| Formula | System | Functional | Mean bond length from Ce to the ligand's carboxyl O [Å] | Mean bond length from Ce to hydroxide [Å] | Mean bond length from Ce to water [Å] | Number of hydrogen bonds donated to the outer waters | Number of hydrogen bonds accepted from the outer waters |
|---|---|---|---|---|---|---|---|
| [Ce(C4H4O6)(OH)(H2O)6]⁰(aq) | square antiprismatic, doublet, ligand bound by 1 carboxyl O, protonated at alcohol O ×2; ligand, in any protonation state: L-tartrate | B3LYP-D4/C-PCM with 12 explicit outer waters | 2.498 | 2.352 | 2.607 | 7 | 8 |
| Ce(C3H2O4)2(OH)(H2O)2²⁻ (aq) | pentagonal bipyramidal, doublet, ligand bound by 4 carboxyl O; ligand, in any protonation state: malonate | B3LYP-D4/C-PCM with 12 explicit outer waters | 2.481 | 2.361 | 2.628 | 4 | 10 |